Simulation summary

HfNb<sub>2</sub>N [P4/nmm, no. 129]; r2SCAN meta-GGA; formation energy from the elements: -0.9 eV atom⁻¹
SrCa2MgF8 [P2/m]; r2SCAN meta-GGA; effective mass of holes at 10° to the c-axis: 5.4 m₀; m<sub>h</sub>* along b: 8.2 m₀; effective hole mass along a direction tilted 10° from the normal to the b–c plane: 18 m₀
CaGd<sub>4</sub>O<sub>7</sub> [P-1, no. 2]; r2SCAN meta-GGA; hole mass 22° off the (010) normal: 7.3 m₀; m<sub>h</sub>* (6° from a): 13 m₀; hole effective mass along a direction 13° from [011]: 35 m₀
MgRhIn<sub>4</sub> [I4/mcm, no. 140]; r2SCAN meta-GGA; energy width ΔE of the hyperbolic window: 0.00 eV; absorptive part ε<sub>2</sub> of the interband dielectric function averaged from 800 to 2500 nm: 42
Ba2GdTaO6 [Fm-3m]; r2SCAN meta-GGA; absolute local spin moment on Gd including SOC: 6.81 μB; net spin magnetic moment including spin–orbit interaction: 6.97 μB per formula unit
KCr<sub>5</sub>Se<sub>8</sub> [C2/m, no. 12]; r2SCAN meta-GGA; closest Cr–Se contact distance: 2.49 Å; closest K–Se contact distance: 3.47 Å
SrAlGeF [P4/nmm, no. 129]; r2SCAN meta-GGA; partial DOS of Sr 4d states at E<sub>F</sub> per eV and Sr atom: 0.020; partial DOS of Al 3p states at E<sub>F</sub> per eV and Al atom: 0.009; partial DOS of Ge 4s states at E<sub>F</sub> per eV and Ge atom: 0.001; partial DOS of Ge 4p states at E<sub>F</sub> per eV and Ge atom: 0.18; partial DOS of F 2p states at E<sub>F</sub> per eV and F atom: 0.001
K<sub>2</sub>PbUTe<sub>4</sub> [P2/m, no. 10]; r²SCAN+rVV10; closest U–Te contact distance: 3.03 Å; closest Pb–Te contact distance: 3.23 Å; closest K–Te contact distance: 3.43 Å